First-principles data

At the r2SCAN ΔSCF on r2SCAN+rVV10 geometries level, a surface Ni atom (bonded to H and 4 Si, and to Al of the adsorbate; 0.1 Å above the adsorbate-free surface's top heavy atom) beside reacted AlHMe2 (split into CH4Al (on Ni and Si) and CH3 (on Si)) on clean NiSi(010) slab (Miller indices referred to the Pnma cell with b shortest) (adsorbate coverage of 0.89 per nm²) (remark: its lab check passed, but had no case like this; the thin slab distorts; the surface is metastable, as it has a lower form; other products may be lower) shows a core-level Ni 2p3/2 binding-energy shift (relative to the substrate's own line) of -0.26 eV, an initial-state part of the Ni 2p3/2 shift (relative to the substrate's own line) of -0.26 eV and a final-state (screening) part of the Ni 2p3/2 shift (relative to the substrate's own line) of 0.00 eV.